crystal; space group; case; functional; result
cubic rhenium trioxide; Pm3̄m; ε = +1.5% along [111], all other strain components zero; HSE06; "density of states within about 0.2 eV of the Fermi level 0.176 states/eV per atom; mean Fermi velocity 10.70 10⁵ m/s"
Cu₂HgSiSTeSe₂; Cm; -; r²SCAN; mean electron mass 0.08 electron masses